According to r2SCAN, CaNiSiN (P4/nmm) has an electrons per atom (filled shells, Ni 3d) of 8.9, a band centre from the Fermi level (filled shells, Ni 3d) of -2.57 eV, an electrons per atom (filled shells, Si 3p) of 2.6, a band centre from the Fermi level (filled shells, Si 3p) of -4.23 eV, an electrons per atom (filled shells, N 2p) of 4.6 and a band centre from the Fermi level (filled shells, N 2p) of -3.29 eV.
At the r2SCAN level, Cu2PtGa (P21/m) shows an electrons per atom (filled shells, Cu 3d) of 9.8, a band centre from the Fermi level (filled shells, Cu 3d) of -3.12 eV, an electrons per atom (filled shells, Pt 5d) of 9.1, a band centre from the Fermi level (filled shells, Pt 5d) of -3.93 eV, an electrons per atom (filled shells, Ga 4s) of 1.2 and a band centre from the Fermi level (filled shells, Ga 4s) of -7.48 eV.
According to r2SCAN, CoIr2 (Pnma, No. 62) has an electrons per atom (filled shells, Co 3d) of 7.7, a band centre from the Fermi level (filled shells, Co 3d) of -2.66 eV, an electrons per atom (filled shells, Ir 5d) of 7.9 and a band centre from the Fermi level (filled shells, Ir 5d) of -3.77 eV.
According to r2SCAN, Rb2Pd3PtO6 (R-3m, No. 166) has an electrons per atom (filled shells, Rb 4p) of 6.0, a band centre from the valence band top (filled shells, Rb 4p) of -11.34 eV, an electrons per atom (filled shells, Pd 4d) of 8.6, a band centre from the valence band top (filled shells, Pd 4d) of -2.54 eV, an electrons per atom (filled shells, Pt 5d) of 7.7 and a band centre from the valence band top (filled shells, Pt 5d) of -4.47 eV.
At the r2SCAN+rVV10 level, C2H6AuO2PS2 (P-1, No. 2) shows an electrons per atom (filled shells, P 3p) of 1.4, a band centre from the valence band top (filled shells, P 3p) of -6.15 eV, an electrons per atom (filled shells, O 2p) of 4.3, a band centre from the valence band top (filled shells, O 2p) of -5.28 eV, an electrons per atom (filled shells, S 3p) of 4.5 and a band centre from the valence band top (filled shells, S 3p) of -2.87 eV.
At the r2SCAN level, rock-salt CaS (Fm-3m) shows an electrons per atom (filled shells, S 3p) of 5.4 and a band centre from the valence band top (filled shells, S 3p) of -1.42 eV.
According to r2SCAN+rVV10, ordered W0.75Mo0.25Te0.5SeS0.5 (P3m1, No. 156) has an electrons per atom (filled shells, W 5d) of 5.1, a band centre from the Fermi level (filled shells, W 5d) of -3.10 eV, an electrons per atom (filled shells, Mo 4d) of 5.1, a band centre from the Fermi level (filled shells, Mo 4d) of -4.01 eV, an electrons per atom (filled shells, Te 5s) of 1.8 and a band centre from the Fermi level (filled shells, Te 5s) of -11.45 eV.
At the r2SCAN level, La3Mg3PdAu2 (P-62m) shows an electrons per atom (filled shells, Au 5d) of 9.5 and a band centre from the Fermi level (filled shells, Au 5d) of -5.15 eV.